{"formula": "SiGeO4", "sg": "P-4m2", "xc": "rev-vdW-DF2", "unit cell dimension a [Å]": 2.939, "c-axis lattice parameter [Å]": 7.797, "D_calc [g/cm3]": 4.061, "mean NN distance [Å]": 1.722, "average nearest-neighbor distance around Ge (CN = 4) [Å]": 1.775}
{"formula": "BeGePAs", "sg": "R3m", "xc": "DFT-PBEsol", "unit cell dimension a [Å]": 3.745, "c-axis lattice parameter [Å]": 18.14}
{"formula": "zinc-blende gallium antimonide", "sg": "F4̄3m", "case": "selenium dopant on an antimony site, 1/16 substitution", "xc": "DFT-PBEsol", "unit cell dimension a [Å]": 6.112, "average bond length at the dopant site (4 nearest neighbors) [Å]": 2.606, "atomic volume change ΔΩ/Ω0 [%]": -0.020}
{"formula": "A15 trimolybdenum silicide", "sg": "Pm3̄n", "case": "tungsten dopant on a molybdenum site, x_W = 16.7%", "xc": "DFT-PBEsol", "unit cell dimension a [Å]": 4.870, "average bond length at the dopant site (14 nearest neighbors) [Å]": 2.828, "atomic volume change ΔΩ/Ω0 [%]": 0.433}
{"formula": "HfSiC₂", "sg": "P3m1", "xc": "DFT-PBE", "unit cell dimension a [Å]": 3.314, "c-axis lattice parameter [Å]": 16.70}
{"formula": "Zn2Sn3O8", "sg": "P63mc", "case": "Sb substituting for Zn (4-fold site), 1 in 4", "xc": "DFT-r2SCAN", "unit cell dimension a [Å]": 6.412, "average bond length at the dopant site (4 nearest neighbors) [Å]": 2.181, "atomic volume change ΔΩ/Ω0 [%]": 4.933}
{"formula": "TaWSe₄", "sg": "P6̄m2", "case": "arsenic dopant on a selenium site (next to 3 W), 2.78% As doping, +0.5% biaxial strain in the (0001) plane", "xc": "rev-vdW-DF2", "unit cell dimension a [Å]": 3.380, "c-axis lattice parameter [Å]": 12.81, "average bond length at the dopant site (3 nearest neighbors) [Å]": 2.561, "atomic volume change ΔΩ/Ω0 [%]": -0.773}
{"formula": "CrAlB₃", "sg": "Cm", "case": "carbon dopant on a boron site (site 2 of 3), 1/18 substitution", "xc": "DFT-PBEsol", "unit cell dimension a [Å]": 7.347, "unit-cell parameter b [Å]": 2.918, "c-axis lattice parameter [Å]": 4.740, "average bond length at the dopant site (3 nearest neighbors) [Å]": 1.729, "atomic volume change ΔΩ/Ω0 [%]": -0.840}